With PBE, we obtain for a (001)-oriented surface of magnesium acetylide (I4/mmm) (t_film = 8.4 Å) an average nearest-neighbor distance of 1.574 Å, a separation of the film's two opposite outermost atomic planes of 6.915 Å and a separation of the closest pair of atoms of 1.259 Å.
Calculations on a neutral vacancy on the copper sublattice in Al4CuPt (I422) (24-atom supercell) with r2SCAN yield a DOS within ~0.4 eV of E_F of 0.376 states/eV per atom.